formula & space group & case & functional & result & observed \\
\hline
NaEuHf2O6 & Cmmm & - & r²SCAN & magnetic moment 0.60 Bohr magnetons per atom & - \\
Ru₂GdSi₂ & I4/mmm & - & r²SCAN & elastic shear modulus 86.7 GPa; Young modulus 219 GPa & - \\
PtNiCl₆ & R-3 & - & r²SCAN+rVV10 & maximum magnetic moment on an individual atom 1.54 Bohr magnetons; μ_0M_s 0.00 T; energy advantage of parallel spin alignment over the best alternative arrangement -1 meV per magnetic atom & - \\
BaZr(BO3)2 & P63/m & - & r²SCAN+rVV10 & magnetic moment 0.00 Bohr magnetons per atom & - \\
Ca2LaRu & Pnma & - & r²SCAN & V/N 31.3 Å^3/atom & - \\
HgB₂S₄ & P-1 & - & r²SCAN+rVV10 & heat of formation -0.37 eV atom⁻¹ & - \\
scheelite VCeO₄ & - & - & r²SCAN & heat of formation -3.23 eV atom⁻¹ & - \\
Tl₂Fe₃O₁₁S₂ & P321 & - & r²SCAN & magnetic moment 0.22 Bohr magnetons per atom & - \\
HfCaCl₆ & P312 & - & HSE06 & theoretical band gap 5.52 eV & - \\
NbBiO₄ & I4₁/a & - & HSE06 & theoretical band gap 3.96 eV & NbBiO4 (phase not stated): band gap = 3.5 eV \\
Cr₅Cu₂Se₈ & P-3m1 & - & r²SCAN+rVV10 & heat of formation -0.66 eV atom⁻¹ & - \\
MnCuLiS₂ & Pccm & - & r²SCAN & theoretical band gap 2.18 eV & - \\
V₂B₃ & Cmcm & - & PBE & bulk modulus 281 GPa & - \\
Be2B2O5 & I-42m & - & a learned potential, on a structure that the potential relaxed and DFT didn't & MLIP-relaxed volume (no DFT relaxation) 9.65 Å^3/atom; E_f (MLIP energy and geometry, not DFT-relaxed) -2.791 eV atom⁻¹; MLIP energy above competing phases (MLIP-relaxed structure, no DFT relaxation) 111 meV atom⁻¹ & - \\
V₂MnO₇ & C2 & element: Mn & PBEsol+U+V & average Hubbard interaction ⟨U⟩ by the linear-response (LR) method 8.06 eV; metal–ligand Hubbard ⟨V⟩ (LR) 1.66 eV; PBEsol+U+V d-orbital weight at the VBM 3 % & - \\
SnNi₂U₂ & P4/mbm & - & r²SCAN & maximum magnetic moment on an individual atom 2.00 Bohr magnetons; μ_0M_s 0.00 T; magnitude of the spin polarization at the Fermi level 0.0 %; energy advantage of parallel spin alignment over the best alternative arrangement -35 meV per magnetic atom & - \\
β-PtO2 & Pnnm & - & HSE06+D3 & theoretical minimum direct band gap 2.10 eV; crystallographic density D_x 12.13 g cm⁻³; signed distance to the hull of all other phases (positive above) -175 meV atom⁻¹ & PtO2 (phase not stated): density = 10200 kg/m³ (298 K) \\
PtYSi₂ & Immm & - & PBE & magnetic moment 0.00 Bohr magnetons per atom & - \\
CoNb₃ & Pm-3n & - & r²SCAN & elastic shear modulus 84 GPa; Young modulus 219 GPa & - \\
Re₃SbS₃ & R-3 & - & r²SCAN & bulk modulus 64 GPa & - \\
WTa₂SnS₆ & P6₃22 & - & r²SCAN+rVV10 & crystallographic density D_x 7.00 g cm⁻³; signed distance to the hull of all other phases (positive above) 13 meV atom⁻¹; cohesive energy E_c 5.73 eV atom⁻¹ & - \\
Be₄CoTi & Cmmm & spin polarisation off & r²SCAN & V/N 9.7 Å^3/atom & - \\
IrCuBa₂O₆ & I4/mmm & - & r²SCAN & heat of formation -1.79 eV atom⁻¹ & - \\
Be₃H₄F₂ & P1 & - & r²SCAN & heat of formation -1.17 eV atom⁻¹ & - \\
Ga₅AlB₆O₁₈ & P-3 & - & r²SCAN & crystallographic density D_x 4.77 g cm⁻³; signed distance to the hull of all other phases (positive above) 1 meV atom⁻¹; cohesive energy E_c 5.98 eV atom⁻¹ & - \\
LiZnVO4 & Imma & - & r²SCAN & heat of formation -2.31 eV atom⁻¹ & - \\
CoSb₂O₆ & P-31m & double counting: following, kelvin: 1200 & PBEsol+DMFT at 1200 K & magnetic-ion share of the DMFT DOS at the gap edge where that share is smaller (0 if gapless or if a wide band sets the gap) 0.0 % & - \\
DySBr & R-3m & - & PBE & V/N 31.2 Å^3/atom & - \\
Mn₃Ni₂F₁₀ & C2/m & - & PBE & maximum magnetic moment on an individual atom 4.12 Bohr magnetons; μ_0M_s 0.69 T; energy advantage of parallel spin alignment over the best alternative arrangement -106 meV per magnetic atom & - \\
Ag₃TlS₂ & C2/m & - & PBE & crystallographic density D_x 6.74 g cm⁻³; signed distance to the hull of all other phases (positive above) 34 meV atom⁻¹; cohesive energy E_c 2.74 eV atom⁻¹ & - \\
BeCu₂S₂ & I-42d & - & HSE06 & theoretical minimum direct band gap 0.96 eV; crystallographic density D_x 4.59 g cm⁻³; signed distance to the hull of all other phases (positive above) 58 meV atom⁻¹ & - \\
CuPt₄RhFe₂ & P4mm & - & r²SCAN & magnetic moment 1.11 Bohr magnetons per atom & - \\